Computed values

| compound | system | theory | stretched Cl-Si bond length in the TS geometry (bond breaking) [Å] | abs(ν_imag) at the TS, rigid slab [cm⁻¹] | total net Bader charge of the adsorbed species in the TS geometry [e] | zero-point energy contribution to the forward activation barrier [eV] |
|---|---|---|---|---|---|---|
| the reaction Si2Cl6* → SiCl2SiCl3* + Cl* on Co/Si-terminated CoSi(100) precovered with 2.6 CH2CHCH2 per nm² | 1.17 nm² cell | rev-vdW-DF2 | 2.80 | 59 | -0.79 | -0.01 |